First-principles data

r²SCAN+rVV10 gives VSe₃ (space group P2₁/m, #11) (remark: may be too low, without LO-TO splitting) a frequency of the highest phonon mode of 342 cm-1.